Simulation summary

formula & system & method & remark & energy of the transition state with respect to the neutral site plus free H$_{2}$ [eV] \\
\hline
vacant O site near the interface of orthorhombic-phase Hf$_{0.5}$Zr$_{0.5}$O$_{2}$(100) on amorphous Al$_{2}$O$_{3}$ & 5.9 Å into the orthorhombic Hf0.5Zr0.5O2 from interface 1, total charge 0, reaction: among the atoms of the O vacancy + H2, a step that breaks Zr-H and Hf-H and forms Hf-H & RPBE & one path at one site in one model; a more direct path may be much lower; a doubtful saddle; no saddle lies above both ends; not checked against measurements & 0.17 \\